compound  symmetry  case  functional  calculated smallest direct gap [eV]
Sr2AuP  R3m  -  r²SCAN  0.703
GaTaO4  Pnc2  -  HSE06  5.276
BaB2GeO6  R-3  -  HSE06  6.383
Ca2PbBr6  C2/m  +2.4% equibiaxial strain in (001)  LDA  3.210
SnSi7  Cm  -  M06-2X  2.884
RbIrSe2  R3m  constrained to the KIrSe2 lattice  HSE06  2.138
B5N3PAs  Imm2  shear strain of +1.5% between the [001] and [100] directions  GW (G0W0 from HSE06)  1.608
InTaO4  C2/m  -  RS-DDH  6.522